Simulation summary

- monoclinic Tb3TlRb2S6 (C2/m, monoclinic): PBEsol shortest bond length from Tl to its first coordination sphere 3.234 Å, distance from Tl to its farthest first-shell neighbor 3.234 Å